1. YPdZn₄ (space group F-43m), Ta on the Y site, site fraction 1/4: vdW-DF-cx (remark: doubtful: it includes the strain energy of another functional's geometry) substitution energy 2.2 eV
2. hexagonal YGaO₃ (space group P6₃cm), Fe on the Ga site, site fraction 1/6: HSE06 substitution energy 0.5 eV
3. Y3Pt2AgIn3 (space group P-62m), (10-10) surface, 6.7 Å film: TM density of states within about 0.2 eV of the Fermi level 0.880 states/eV per atom
4. LuWO₄Cl (space group P-1), Te on the Cl site, site fraction 1/4: HSE06 calculated gap between filled and empty levels 1.757 eV, net spin moment of the cell 1 μB, largest spin moment on one atom 0.600 μB
5. NpTe (space group Fm-3m): r²SCAN-L density of states within about 0.2 eV of the Fermi level 2.370 states/eV per atom, mean Fermi velocity 1.269 10⁵ m/s, spin polarisation near the Fermi level 80.06 %, largest spin moment on one atom 4.134 μB
6. YCo2BGe (space group I4mm), (100) surface, 3.7 Å film: HSE06 calculated band gap 0.0 eV
7. MgLa₂Al₇ (space group P-4m2), Ga on the Al site (site 1 of 5), site fraction 1/28: optB88-vdW density of states within about 0.4 eV of the Fermi level 0.440 states/eV per atom
8. ScAl₂Si₂ (space group P-3m1): SevenNet-l3i5 (machine-learned potential) volume 19 Å³ per atom